According to SevenNet-l3i5 (machine-learned potential), triclinic ordered Sn0.5Si0.25Ge0.25O2 (P1) has a polycrystalline shear wave velocity of 1.954 km/s and an elastic Debye temperature θ_D of 241.2 K.
At the optB86b-vdW level, monoclinic Co4Pd3 (100) (C2/m) (slab thickness = 15.6 Å) shows an electronic DOS in a window of about ±0.2 eV centered on the Fermi energy of 1.043 states/eV per atom, a near-E_F spin polarization of -71.36 % and a largest single-site spin moment (m_max) of 1.881 Bohr magnetons.
At the MACE-MPA-0 (machine-learned potential) level, HfTiO4 (I41md) shows a mean atomic volume of 11.7 A^3/atom.
According to GGA-PBE, tetragonal ZrCrRu2 (110) (P4/mmm) (slab thickness = 8.9 Å) has a mean distance to the closest neighbouring atom of 2.602 Å, a geometric slab thickness excluding atomic radii of 7.067 Å and a separation of the closest pair of atoms of 2.539 Å.